First-principles data

low-density amorphous InGaZnO4 (5.24 g/cm³), O atom (bonded to 2 In and 1 Ga; 3.48 Å from the defect) at interstitial H (charge -1; as H on metal; nearest metals Zn at 1.6 Å, Zn at 1.7 Å, Ga at 3.0 Å, In at 3.1 Å and Zn at 3.1 Å) by r²SCAN (remark: not checked against measurements; a learned potential made the glass; usually not the lowest form at this charge; includes a lasting rearrangement of the glass; without the cell's charged background, about 0.2 eV higher per unit of positive charge; with the core hole its sign may differ) -> initial-state O 1s core-level shift (CLS) from the mean O binding energy in the defect-free film -0.32 eV, O 1s binding energy shift in the initial-state approximation, relative to the same atom without the defect 0.12 eV